{"compound": "rhombohedral LiZrCu3Au intermetallic", "space_group": "R3m", "method": "MACE-MPA-0 (machine-learned potential)", "remark": "doubtful: the cell and its end members may not have kept one structure", "ΔE_mix vs. F-43m LiZrCu4 and F-43m LiZrAu4 [meV atom⁻¹]": -51.43}
{"compound": "CuTiGe", "space_group": "I4/mmm", "system": "Ga substituting for Ge, 1 in 18", "method": "LDA", "remark": "doubtful: it includes the strain energy of another functional's geometry", "substitution energy E_sub [eV]": 0.46}